Calculations on the Te(As)–Vac(Al) center in AlAs (charge -2, atom: Te with 3 Al at 2.63 Å, part of the defect) with r²SCAN ΔSCF (remark: such values missed their lab check, which had only other elements; one k-point can split like atoms by about 0.3 eV; less sure, as charge may have moved towards the hole) yield a Te 3d binding energy minus that of tellurium substituting for arsenic in charge state +1 of -1.57 eV and a final-state screening term in ΔEB(Te 3d) relative to Te_As(q = +1) of 0.03 eV.